Simulation summary

ordered Hg0.2Cd0.6Zn0.2Te (R3m) by PET-OMat-S (machine-learned potential) => elastic constant C44 12.97 GPa, Poisson's ratio ν_H in the Hill approximation 0.318, aggregate compressional wave velocity V_P 3.041 km s⁻¹, polycrystalline shear wave velocity 1.571 km s⁻¹, Debye temperature from elastic wave velocities 159.9 K
CaYRh2 (P4/mmm) by DFT-PBEsol => elastic constant C44 37.34 GPa, direction-averaged Drude plasma frequency 5.665 eV, basal-plane Drude plasma energy ħω_p 5.744 eV, c-axis Drude plasma frequency 5.503 eV, ρ_0λ averaged over transport directions 12.48 10⁻¹⁶ Ω m², ρλ figure of merit for basal-plane transport 12.09 10⁻¹⁶ Ω m²
Ni2Cu2InSn (I4mm) by MACE-MPA-0 (machine-learned potential) => elastic constant C44 38.41 GPa, Poisson's ratio ν_H in the Hill approximation 0.357, aggregate compressional wave velocity V_P 4.048 km s⁻¹, polycrystalline shear wave velocity 1.907 km s⁻¹, Debye temperature from elastic wave velocities 257.9 K
GeNaSb (P3m1) by PET-MAD-S 1.6+D3(BJ) (machine-learned potential) => elastic constant C44 15.88 GPa, Poisson's ratio ν_H in the Hill approximation 0.256, aggregate compressional wave velocity V_P 3.556 km s⁻¹, polycrystalline shear wave velocity 2.038 km s⁻¹, Debye temperature from elastic wave velocities 225.6 K
CGeNbTi (P63mc) by PET-MAD-S 1.6 (machine-learned potential) => elastic constant C44 134.2 GPa, Poisson's ratio ν_H in the Hill approximation 0.244, aggregate compressional wave velocity V_P 6.396 km s⁻¹, polycrystalline shear wave velocity 3.720 km s⁻¹, Debye temperature from elastic wave velocities 512.9 K
RbK3O2 (P-4m2) by PET-OMAD-S (machine-learned potential) => elastic constant C44 4.52 GPa, Poisson's ratio ν_H in the Hill approximation 0.357, aggregate compressional wave velocity V_P 3.883 km s⁻¹, polycrystalline shear wave velocity 1.830 km s⁻¹, Debye temperature from elastic wave velocities 218.3 K
MnRuTa2 (Fm-3m) by HSE12 => elastic constant C44 133.3 GPa, Poisson's ratio ν_H in the Hill approximation 0.273, aggregate compressional wave velocity V_P 5.682 km s⁻¹, polycrystalline shear wave velocity 3.174 km s⁻¹, Debye temperature from elastic wave velocities 427.5 K
B8MgTa3 (P6/mmm) by PET-OMat-S (machine-learned potential) => elastic constant C44 136.5 GPa, Poisson's ratio ν_H in the Hill approximation 0.211, aggregate compressional wave velocity V_P 6.983 km s⁻¹, polycrystalline shear wave velocity 4.225 km s⁻¹, Debye temperature from elastic wave velocities 660.5 K
NaHfS2 (R-3m) by PET-MAD-S 1.6 (machine-learned potential) => elastic constant C44 37.39 GPa, Poisson's ratio ν_H in the Hill approximation 0.245, aggregate compressional wave velocity V_P 4.444 km s⁻¹, polycrystalline shear wave velocity 2.583 km s⁻¹, Debye temperature from elastic wave velocities 318.1 K
AlMoNi6 (P4/mmm) by PET-OMat-S (machine-learned potential) => elastic constant C44 127.7 GPa, Poisson's ratio ν_H in the Hill approximation 0.295, aggregate compressional wave velocity V_P 6.164 km s⁻¹, polycrystalline shear wave velocity 3.323 km s⁻¹, Debye temperature from elastic wave velocities 488.6 K
MgCuIn (F-43m) by DFT-PBEsol => elastic constant C44 24.56 GPa, Poisson's ratio ν_H in the Hill approximation 0.318, aggregate compressional wave velocity V_P 4.186 km s⁻¹, polycrystalline shear wave velocity 2.161 km s⁻¹, Debye temperature from elastic wave velocities 266.7 K
B2Al3P2As3 (R3m) by PET-MAD-S 1.6 (machine-learned potential) => elastic constant C44 53.14 GPa, Poisson's ratio ν_H in the Hill approximation 0.229, Vickers hardness (empirical model) 9.125 GPa, aggregate compressional wave velocity V_P 6.951 km s⁻¹, polycrystalline shear wave velocity 4.123 km s⁻¹, Debye temperature from elastic wave velocities 517.0 K
At3CaRb (P63/mmc) by PET-MAD-S 1.6 (machine-learned potential) => elastic constant C44 2.03 GPa, Poisson's ratio ν_H in the Hill approximation 0.292, aggregate compressional wave velocity V_P 1.806 km s⁻¹, polycrystalline shear wave velocity 0.979 km s⁻¹, Debye temperature from elastic wave velocities 88.97 K
BGa4Sb5 (I-4) by PET-MAD-S 1.6 (machine-learned potential) => elastic constant C44 48.96 GPa, Poisson's ratio ν_H in the Hill approximation 0.227, Vickers hardness (empirical model) 5.776 GPa, aggregate compressional wave velocity V_P 4.364 km s⁻¹, polycrystalline shear wave velocity 2.594 km s⁻¹, Debye temperature from elastic wave velocities 287.8 K
Br5NbRb2Se (I4mm) by DFT-PBEsol => elastic constant C44 7.88 GPa, highest Γ-point phonon frequency of the simulation cell 336.8 cm^-1, Poisson's ratio ν_H in the Hill approximation 0.291, aggregate compressional wave velocity V_P 2.269 km s⁻¹, polycrystalline shear wave velocity 1.231 km s⁻¹, Debye temperature from elastic wave velocities 129.4 K
ZnCd4Se5 (R3m) by PET-MAD-S 1.6 (machine-learned potential) => elastic constant C44 14.65 GPa, Poisson's ratio ν_H in the Hill approximation 0.350, aggregate compressional wave velocity V_P 3.627 km s⁻¹, polycrystalline shear wave velocity 1.742 km s⁻¹, Debye temperature from elastic wave velocities 192.9 K
LiSbSr (P4/nmm) by PET-MAD-S 1.6 (machine-learned potential) => elastic constant C44 33.76 GPa, Poisson's ratio ν_H in the Hill approximation 0.191, aggregate compressional wave velocity V_P 4.087 km s⁻¹, polycrystalline shear wave velocity 2.527 km s⁻¹, Debye temperature from elastic wave velocities 274.1 K
GaGe3H12N (R3m) by rVV10 => elastic constant C44 4.96 GPa
SnZnZr2 (I4/mmm) by MACE-MPA-0 (machine-learned potential) => elastic constant C44 68.19 GPa, Poisson's ratio ν_H in the Hill approximation 0.338, aggregate compressional wave velocity V_P 4.292 km s⁻¹, polycrystalline shear wave velocity 2.125 km s⁻¹, Debye temperature from elastic wave velocities 260.1 K
Al3Nb2W (R-3m) by SevenNet-l3i5 (machine-learned potential) => elastic constant C44 74.98 GPa, Poisson's ratio ν_H in the Hill approximation 0.311, aggregate compressional wave velocity V_P 5.952 km s⁻¹, polycrystalline shear wave velocity 3.117 km s⁻¹, Debye temperature from elastic wave velocities 408.6 K
GaPd5Y (P4/mmm) by PET-OMAD-S (machine-learned potential) => elastic constant C44 52.03 GPa, Poisson's ratio ν_H in the Hill approximation 0.341, aggregate compressional wave velocity V_P 4.526 km s⁻¹, polycrystalline shear wave velocity 2.221 km s⁻¹, Debye temperature from elastic wave velocities 291.9 K
C4HfSi3 (P-4m2) by SevenNet-0 (machine-learned potential) (remark: doubtful: the cell is unstable against strain in DFT) => elastic constant C44 67.57 GPa, Poisson's ratio ν_H in the Hill approximation 0.340, aggregate compressional wave velocity V_P 7.379 km s⁻¹, polycrystalline shear wave velocity 3.635 km s⁻¹, Debye temperature from elastic wave velocities 535.1 K
Au2Sn (I4/mmm) by PET-OMAD-S (machine-learned potential) => elastic constant C44 19.35 GPa, Poisson's ratio ν_H in the Hill approximation 0.427
Au4CaZn3 (P4/mmm) by PET-MAD-S 1.6 (machine-learned potential) => elastic constant C44 14.80 GPa, Poisson's ratio ν_H in the Hill approximation 0.420, aggregate compressional wave velocity V_P 2.983 km s⁻¹, polycrystalline shear wave velocity 1.107 km s⁻¹, Debye temperature from elastic wave velocities 143.9 K